| Crystal | Symmetry | Theory | S-wave velocity of the polycrystalline material [km s⁻¹] | Debye temperature from elastic constants [K] |
|---|---|---|---|---|
| Ba2SrCa3As6 | #155 | optB88-vdW | 2.435 | 256.1 |
| Ta4HfNb3C4 | P1 | SevenNet-l3i5 (machine-learned potential) | 2.722 | 373.2 |
| CoPt2Fe2 | #107 | PBEsol | 2.525 | 359.6 |
| Au3CuAg2 | #12 | PET-MAD-S 1.6 (machine-learned potential) | 1.427 | 188.0 |
| CuAgGe4P6 | #8 | MACE-MPA-0 (machine-learned potential) | 2.245 | 276.8 |
| Sn2Si2CGe3 | #25 | r2SCAN | 3.088 | 367.8 |
| Nb2Ta3V | #166 | SevenNet-0 (machine-learned potential) | 1.775 | 227.7 |
| ordered Ba0.5Sr0.25Ca0.25S | #65 | SevenNet-l3i5 (machine-learned potential) | 2.509 | 267.7 |
| ordered CaGa2Se1.5S2.5 | #6 | PBEsol | 2.476 | 289.8 |
| LaAuOS | #67 | WC | 1.948 | 244.5 |
| Pt2PdSn | #123 | PBEsol | 2.157 | 286.8 |
| B3P2N | #156 | HSE06 | 7.002 | 1081 |
| ordered Mg0.25Zn1.75SO | #8 | PBEsol | 2.717 | 366.6 |
| Ag2CuZn | C2/m | PBEsol | 1.970 | 269.5 |
| Cd2Zn4S2TeSe3 | #5 | PBEsol | 2.115 | 244.8 |
| ordered K0.5Rb0.5GaF3 | #1 | vdW-DF2 | 1.776 | 220.9 |